Computed values

DFT (r2SCAN) gives MnAl2Si(111) surface (space group P4_2/mnm, tetragonal) (NM calculation) (remark: may be polar) a γ_surf of 1.76 J/m^2.
r2SCAN+rVV10 gives the (111) surface of In2Sn (space group C2/m) (remark: perhaps lowered by a distortion) a γ_surf of 0.52 J/m^2.